Calculated properties

* Si, pair made of C at an interstitial site and substitutional Au (C_{i}–Au_{Si}), Q = 0, S = 3/2, point group ~Cs: HSE06 (remark: a state with opposed spins is lower; the ground state is unsure) net spin on all the Au atoms 0.30 electrons, net spin on all the C atoms 0.59 electrons, net spin on all the Si atoms 2.10 electrons
* m-HfO2, Au at an interstitial site (Au_{i}), 0 charge state, S = 1/2, symmetry close to C1: DD-PBE0 on HSE06 geometries (remark: this charge is never the stable one) net spin on all the Au atoms 0.29 electrons, net spin on all the Hf atoms 0.17 electrons, net spin on all the O atoms 0.54 electrons
* quartz (SiO2) (P3221, #154), Au at an interstitial site (Au_{i}), 0 charge state, S = 1/2, symmetry close to C1: HSE06 (remark: this charge is never the stable one) net spin on all the Au atoms 0.42 electrons, net spin on all the O atoms 0.48 electrons, net spin on all the Si atoms 0.10 electrons
* beta-Si3N4, Au on the Si site (Au_{Si}), 0 charge state, S = 1/2, symmetry close to C1: r2SCAN on HSE06 geometries (remark: the ground state is unsure) net spin on all the Au atoms 0.28 electrons, net spin on all the N atoms 0.68 electrons, net spin on all the Si atoms 0.03 electrons